Computed values

According to DFT (r2SCAN), HfNb$_{5}$Ge$_{6}$Sb$_{5}$Te (space group P4mm) has a net moment of 0.00 μB per atom.
According to DFT (r2SCAN), Ta$_{4}$Ni$_{17}$Te$_{4}$ (space group P4mm) has a net moment of 0.00 μB per atom.
According to DFT (r2SCAN), Mg$_{9}$MnO$_{10}$ (space group Cmmm) has a largest atomic moment of 4.08 μB, a magnetisation of 0.00 T and a lead of parallel spins over the best other order of -81 meV per magnetic atom.
At the r2SCAN+rVV10 level, NaCu$_{2}$GeSe$_{4}$ (space group I$\bar{4}$2m) shows an energy of formation of -0.45 eV per atom.